Within r2SCAN, alpha-chromium (+6.75% shear deformation between [001] and [110]) (remark: doubtful) is found to have a strain energy per atom of 15.74 meV/atom and a shear stress of 7.042 GPa.

PbBa₂Te₃ (P3̄m1, No. 164) ((0001) plane strained biaxially by +2%) was studied in PET-MAD-S 1.6 (machine-learned potential), where its strain energy per atom equals 4.653 meV/atom and its mean in-plane normal stress in the tension-positive convention equals 0.904 GPa.

Within PET-OMat-S (machine-learned potential), Mg₄Au₃ (I4/mmm, No. 139) ((110) plane strained biaxially by +1.2%) is found to have a strain energy per atom of 2.235 meV/atom and a mean in-plane normal stress in the tension-positive convention of 1.535 GPa.

ZnCdHg4S2Se4 (Cm) (+1.5% biaxial strain in the (100) plane) was studied in Stillinger-Weber (force field), where its strain energy per atom equals 3.481 meV/atom and its mean in-plane normal stress in the tension-positive convention equals 1.405 GPa.